Simulation summary

Crystal & Space group & Case & Method & Remark & log10 of the vacancy concentration per host atom required to trap 50% of the C at 100 °C & log10 of the vacancy concentration per host atom required to trap 50% of the C at 400 °C & log10 of the vacancy concentration per host atom required to trap 50% of the C at 800 °C \\
\hline
NbN (niobium nitride) & P$\bar{6}$m2, no. 187 & V_N–C complex & RPBE on rescaled r²SCAN geometries & not checked against measurements & -100.2 & -55.4 & -34.6 \\